Simulation summary

r2SCAN+SOC gives Ga2Mg in I4/mmm, No. 139 a formation energy of -0.02 eV atom⁻¹. When Ga2Mg (phase not stated) is measured, the formation enthalpy is -27.72 kJ/mol (derived from measured fusion and liquid mixing enthalpies, fusion and mixing calorimetry).

r2SCAN gives Zn3Cd2S4Se in P1 a formation energy of -0.88 eV atom⁻¹.

PBEsol predicts that Al4BaO7 in Pmn2_1, No. 31 has a formation energy of -3.09 eV atom⁻¹.

PET-OMat-S (machine-learned potential) predicts that SnScZr5Mg in Amm2, No. 38 has a formation energy of -0.18 eV atom⁻¹.

r2SCAN+SOC predicts that GaZr2Y in Cmcm, No. 63 has a formation energy of -0.38 eV atom⁻¹.

MACE-MPA-0 (machine-learned potential) gives Mo4TaCN4 in P3m1, No. 156 a formation energy of -0.42 eV atom⁻¹.

r2SCAN gives Ba2CuZn in Amm2 a formation energy of -0.07 eV atom⁻¹.

LAK predicts that TiAg4Al in Cmmm (remark: doubtful: it includes the strain energy of another functional's geometry) has a formation energy of 0.17 eV atom⁻¹.